DFT results

r²SCAN predicts that bcc W asymmetric Σ75 (3 -4 0)/(2 -11 10) GB, 52.2° misorientation, with interstitial O (site ranked 83 of 117 from the most stable by a learned potential, 0.66 solute atoms per nm²) (remark: not checked against measurements) has a segregation energy relative to the most stable bulk W site (negative = bound) of -1.00 eV.